DFT results

reaction HCOOH* → HCO* + OH* on Ru(0001) precovered with 1.9 (EtCp) per nm², surface cell area 1.59 nm² by optB88-vdW//rev-vdW-DF2 (remark: the same calculation in rev-vdW-DF2 missed its lab check on clean surfaces' barriers; any barrier to entering the layer is left out) -> TS energy vs. gas-phase reactant -0.62 eV
gaseous Mo(OH)2, name: dihydroxomolybdenum by PBE0-D3(BJ)//ωB97X-D3(BJ) (remark: the singlet is spin-contaminated, so the true gap may differ much) -> ΔE_elec(singlet − quintet) 0.94 eV
amorphous HfO2 with 6.7 OH per nm², ethanethiol adsorbed, 1.19 nm² cell, gas at 10 Pa by transition-state theory on r²SCAN+rVV10 (remark: not checked against measurements; one patch of a glass that a learned potential made) -> common logarithm of the fraction of sites occupied by the intact molecule at equilibrium at 250 °C, disregarding reactions -4.3
gas-phase dissociation Pt(PMe3) → Pt + PMe3 by CCSD(T)//ωB97X-D3(BJ) (remark: not checked against measurements; includes a large, rough spin-orbit shift; a ground state's spin is unsure) -> ΔE_diss(0 K) 3.34 eV
clean (111) surface of copper, reaction C2H5S* + H2O → EtSH + OH* at a full inhibitor layer of ethanethiol (bound by EtSH → C2H5S* + ½ H2; 6.1 per nm²), at a gas pressure of 10 Pa, in a 1.48 nm² simulation cell by transition-state theory on r²SCAN+rVV10 (remark: this method missed its lab check on layers' densities and losses; a lower path may exist) -> log₁₀ of the net reaction rate per surface site (s⁻¹) at 150 °C, side reactions ignored -14.6, log₁₀ of the net reaction rate per surface site (s⁻¹) at 250 °C, side reactions ignored -10.7, log₁₀ of the net reaction rate per surface site (s⁻¹) at 350 °C, side reactions ignored -8.2, log₁₀ of the net reaction rate per surface site (s⁻¹) at 450 °C, side reactions ignored -6.3
gas-phase conversion of HfCl₄ to Hf(SiH₃)Cl₃ via silylation by SiH₄ with release of HCl by transition-state theory with Eckart tunneling on CCSD(T)//ωB97X-D3(BJ) (remark: not checked against measurements; its basis overbinds saddles with such heavy atoms, so the barrier is probably too low) -> common logarithm of the high-pressure limiting rate coefficient in cm³ molecule⁻¹ s⁻¹ at 100 °C -41.4, common logarithm of the high-pressure limiting rate coefficient in cm³ molecule⁻¹ s⁻¹ at 200 °C -35.2, common logarithm of the high-pressure limiting rate coefficient in cm³ molecule⁻¹ s⁻¹ at 300 °C -31.1, common logarithm of the high-pressure limiting rate coefficient in cm³ molecule⁻¹ s⁻¹ at 400 °C -28.2
InGaZnO₄ (amorphous), reaction Zn-O + HF → Zn-F + H-O of one molecule with one Zn-O bond, at one 1.99 Å bond picked for a low product, with the attacked Zn bonded to 4 O, and the leaving O to 1 Ga, 1 Zn and 1 In at angles of 100° and 116° to the bond by r²SCAN+rVV10 (remark: a learned potential made the glass; other bonds change too; the molecule falls apart with no barrier; includes a lasting rearrangement of the glass) -> zero-point energy correction to the reaction energy (relative to the free gas and the empty glass) 0.13 eV
the reaction CH3CHNHCH3* → CH3CNHCH3* + H* on Ni-terminated δ-Ni2Si(100) (axes b < a < c) by rev-vdW-DF2 (remark: not checked against measurements) -> reaction energy E_rxn, non-interacting separate adsorbates 0.31 eV
the reaction RuCl4* + Al* → RuCl3* + AlCl* on Al-terminated RuAl(100) by r²SCAN+rVV10//rev-vdW-DF2 (remark: the same calculation in rev-vdW-DF2 missed its lab check; the saddle is only one stage's, and another may be higher; DFT didn't follow the whole path) -> activation energy Ea (reference: reactants adsorbed separately) 0.53 eV
clean (0001) surface of cobalt, reaction CoCp2 → Co(C5H5)* + C5H5* (CoCp2 = bis(cyclopentadienyl)cobalt), 0.84 nm² supercell by RPBE//r²SCAN+rVV10 (remark: r2SCAN+rVV10 missed its lab check on barriers; crowded by its periodic images; from a constrained structure, not a true saddle; the adsorbed molecule has a nearly broken bond) -> reaction barrier from the adsorbed state 0.30 eV
*CH₃N(CH₂)CH₂CN(CH)CH₃ → *CH₃N(CH)CH₂CN(CH)CH₃ + *H on the Al/Co-terminated CoAl(110) facet by harmonic transition-state theory on r²SCAN+rVV10//rev-vdW-DF2 (remark: the same calculation in rev-vdW-DF2 missed its lab check on barriers; the slab's lower magnetic state isn't used) -> log10(k1/s⁻¹), forward step, T = 200 °C 9.4, log10(k1/s⁻¹), forward step, T = 300 °C 10.0, log10(k1/s⁻¹), forward step, T = 400 °C 10.5, log10 kb (s⁻¹ per site, unit coverages) at 300 °C 7.3
hydroxylated α-Al₂O₃ substrate, (0001) face, bridging OH site density 15.3 nm⁻², reaction O-H* + Ru(EtCp)(dmpd) → O-Ru(EtCp)* + Hdmpd (first ligand exchange; dmpd = 2,4-dimethylpentadienyl), 1.37 nm² surface cell by r²SCAN+rVV10 (remark: the saddle covers only part of the step) -> net Bader charge of the reacting O atom at the saddle point -1.52 e, net Bader charge of the reacting H atom at the saddle point 0.00 e, net Bader charge of the reacting Ru atom at the saddle point 0.82 e
N in place of O at the 180° domain wall on (010) in polar orthorhombic (Pca21) HfO2, with the tetragonal pattern kept and the polar layers in register, charge -1, defect at (0.25, 0.75, 0.25) of the non-polar parent's cell, 3-fold O site, one defect per 53 Å² of wall, wall moving with oxygen staying in its cation tetrahedron by r²SCAN+rVV10 (remark: not checked against measurements) -> Eb of the pristine domain wall (same wall area) 0.264 eV
amorphous In-Ga-Zn oxide (In:Ga:Zn = 1:3:2), O atom (bonded to 2 Ga and 1 Zn; 3.00 Å from the defect) at an O vacancy holding one H (charge +1; as H on metal; the missing O was bonded to 3 Ga; nearest metals Ga at 1.7 Å, Ga at 1.9 Å, Ga at 2.0 Å, Zn at 3.5 Å and Zn at 3.5 Å) by HSE06 on r²SCAN geometries (remark: such values missed their lab check; a learned potential made the glass) -> ¹⁷O quadrupolar coupling constant C_Q 5.87 MHz
reaction Mo((CH3)3CN)2(N(CH3)2)2* → Mo((CH3)3CN)(N(CH3)2)2* + (CH3)3CN* on Mo(110) precovered with 4.6 O per nm², surface cell area 1.75 nm² by harmonic transition-state theory on RPBE//rev-vdW-DF2 (remark: may be too fast, as any rise to the separated fragments isn't counted) -> log10 γ (reaction probability per gas-phase collision with the surface, no blocking by the layer, 300 °C) -17.8
the aqueous cleavage of the Si-O bond of Si(NH2)2(OH)-OSiH3 (a cluster model of silicon oxynitride) by H3PO4, 3 further explicit waters, etchant at 1 mol/L, associative path by r²SCAN-D4/SMD//B3LYP-D4 (remark: this method missed its lab check; probably overstates the barrier, as another protonated group would leave first; a lower path may exist) -> free energy of activation ΔG_act (25 °C, max. rise from reactants or any prior minimum) 74.8 kJ mol⁻¹, log10 of the reaction rate per bond in 1/s from the Eyring equation at 25 °C with 1 M etchant -0.3